DFT results

Task: estimate the DFT (r2SCAN) result for Y2Ge2O7 in C2/m (+1% biaxial strain in the (001) plane).
Answer: energy difference ΔE with respect to the unstrained lattice 1.571 meV atom⁻¹ and average in-plane stress (tensile positive) 1.779 GPa

Task: estimate the DFT (PBEsol) result for Ti6As in P-31m.
Answer: near-Fermi-level density of states (DOS, window half-width ≈ 0.2 eV) 0.666 states/eV per atom, isotropic shear modulus μ (Hill approximation) 47.82 GPa, Young's modulus (Voigt–Reuss–Hill average) 123.8 GPa, C11 195.7 GPa, C12 63.63 GPa and C13 63.90 GPa